Computed values

compound	system	theory	remark	net growth per cycle of ruthenium at a deposition temperature of 300 °C [atoms/nm²]
thermal atomic layer deposition of Ru on Ru(0001) using RuOF4, HI and H2, pulsed in that order	doses: 10 Pa for 2 s then 100 Pa for 10 s then 100 Pa for 10 s, with 5 s purges	a mean-field microkinetic model on optB88-vdW//rev-vdW-DF2 (worse than guessing on published processes)	this model missed its lab check; depends on steps whose barriers are unknown; no growth of Ru; that may be false, as this functional puts deposition too far uphill; a gap in growth may be false, as a full layer can jam in the model	0.057